vdW-DF3-opt1 run on ordered CdSe0.5Te0.5 [#156], Zn_Cd defect (next to 1 Se and 3 Te), 1 out of 16 (remark: doubtful: it includes the strain energy of another functional's geometry) finished: ΔE_sub = -0.15 eV
SOGGA run on Mg4PdAu2 [R-3m], (0001) surface, 14.6 Å film finished: specific surface energy = 0.92 J m⁻²
PET-OMat-S (machine-learned potential) run on SmRh2Ge2 [#139] finished: ΔH_f = -0.89 eV atom⁻¹
HSE06 run on GaB5N6 [#189] (remark: doubtful) finished: orientationally averaged effective hole mass (harmonic average) = 0.927 m_0
TM run on PbGe3O8 [#3] (remark: doubtful: the cell isn't fully relaxed) finished: average volume per atom = 10.4 Å^3/atom
LDA run on Zr3Ta2AlC2 [#156], (11-20) slab, film thickness 4.7 Å finished: work function φ = 3.37 eV
r²SCAN run on GeSiC [#119], (100) slab, film thickness 8.3 Å finished: specific surface energy = 1.45 J m⁻²
LDA run on MoGeSi [#129], (100) slab, film thickness 5.1 Å finished: work function φ = 4.83 eV